Computed values

compound, space group, case, method, remark, site spin magnetisation (Voronoi-cell integration) [electrons]
monoclinic hafnium(IV) oxide, No. 14, "Sr-vacancy pair (Sr(Hf)–V(O)), charge +1, spin 1/2, on the O site with 3 Hf at a mean 2.08 Å, about C1 symmetry, nucleus: Hf with 7 O at 2.05 to 2.19 Å, 2.06 Å from the atom with the most spin", r²SCAN on HSE06 geometries, this charge is never the stable one, -0.021
4H-carborundum, No. 186, "Al-Al pair (Al(Si)–Al(Si)), 4H polytype, charge -1, spin 1/2, on the hexagonal site of Si and the hexagonal site of Si, about Cs symmetry, nucleus: Si with 4 C at 1.85 to 1.90 Å, 3.57 Å from the atom with the most spin, mean of 4 alike", PBEsol on HSE06 geometries, -, 0.001